Simulation summary

crystal & space group & system & method & remark & result \\
\hline
alpha-quartz silicon(IV) oxide & - & B_Si–Na_i, minimum-energy configuration at every charge state & DD-r²SCAN & not checked against measurements & charge-state +1 relaxation volume, Fermi level pinned to the valence band edge 7.4 Å3; defect relaxation volume in charge state +1 at E_F = E_CBM 28.0 Å3 \\
amorphous Si2N2O surface with 1.7 NH2/nm², 3.4 OH/nm² and 3.4 NH/nm² & - & etch step (*NH)(*O)SiF2 + HF(g) + HF(g) → (*NH)SiF3 + *OH + HF(g) (HF breaking the Si-O back bond, with a second HF as the proton's relay; once the site has reacted with 1 HF), at the Si whose 1.62 Å bond ruptures, initially bound to F at 1.58 and 1.60 Å, O at 1.62 Å and N at 1.68 Å, lateral cell area 1.18 nm² & HSE06-D3(BJ)//r²SCAN+rVV10 & one patch of a glass that a learned potential made; one site of one small amorphous model; the surface is metastable, as it has a lower form & calculated energy gap E_g of the thin slab with its surface states prior to the reaction 5.13 eV; highest occupied orbital energy of the initial slab on the absolute vacuum scale -6.18 eV; LUMO level of the slab before the etch step (E_vac = 0) -1.05 eV \\
wurtzite aluminium nitride & - & Zn_Al–V_N, charge +1, spin 1/2, about Cs symmetry, nucleus: Al with 4 N at 1.88 to 1.91 Å, 2.99 Å from the atom with the most spin, mean of 2 alike & HSE06 hybrid DFT & the isotropic part lacks core polarization & isotropic component of the aluminum-27 hyperfine interaction 5.92 MHz; ²⁷Al anisotropic hyperfine constant b (A∥ = a + 2b) 0.48 MHz \\
W on the Al site at the coincidence interface between RuAl(110) and Ta-terminated TaN(0001) in the WC structure & - & 1 solute per 1.51 nm², 6:10 surface unit cell match, twist angle 24.7°, TaN strain 1.6% and -0.5% & RPBE & not checked against measurements; an idealized interface, with no sites tried inside the TaN & E_seg,min (from a substitutional site in bulk RuAl, negative if bound) 0.11 eV \\
m-zirconium(IV) oxide & - & Al_Zr–Si_Zr, charge 0, spin 1/2, about C1 symmetry, nucleus: O with 1 O at 2.12 Å and 3 Zr at 2.16 to 2.22 Å, with the most spin & PBEsol on HSE06 geometries & a lower, rearranged state exists & isotropic ¹⁷O HFCC -56.4 MHz; anisotropic ¹⁷O hyperfine coupling constant b (A∥ = a + 2b) -76.3 MHz; oxygen-17 quadrupole coupling constant (QCC) -6.30 MHz; net unpaired spin inside the atomic Voronoi polyhedron 0.487 electrons \\
zinc-blende Ge0.5Si0.5 & - & N_i defect, ordered model, q = +1, n_def = 1×10²⁰ cm⁻³, without phonon-carrier scattering & PBEsol (partly with r²SCAN force constants) + T-matrix and Boltzmann transport & the same calculation in r2SCAN missed its lab check on dopants that give free carriers; rough, as its electronic state depends on the k-points; the real, disordered material conducts heat much less well; rough, as an atom is too loosely held to be harmonic; the force constants are rough & lattice thermal conductivity at 300 K with a boundary scattering length of 20 nm 7.05 W/m-K; lattice thermal conductivity at 300 K with a boundary scattering length of 100 nm 13.7 W/m-K; lattice thermal conductivity at 300 K with a boundary scattering length of 1000 nm 21.4 W/m-K \\
CH3C(O)CHCCH2* on Al/Cu-terminated η2-CuAl(001), Miller indices in the b < c < a setting & - & - & rev-vdW-DF2 & - & ΔZPE_ads 0.06 eV; net charge of the adsorbed species by Bader analysis -1.61 e; Δφ on adsorption at 1.23 nm² per adsorbate -0.15 eV; maximum harmonic vibrational wavenumber of the adsorbate 3060 cm-1 \\
Mo & Im-3m & Cl-S pair (Cl on Mo's site and S on Mo's site), 108-site supercell, 3.09 Å apart, on lattice sites 3.15 Å apart, sharing no host neighbours & r2SCAN meta-GGA & - & relaxation volume change ΔV_rel on pairing 3.1 Å3; largest shift in position of any host atom 0.06 Å; net Bader charge of chlorine -0.78 e; minimum Cl-Mo distance 2.47 Å; offset Δr(Cl) from the lattice site 0.63 Å; net Bader charge of sulfur -1.02 e \\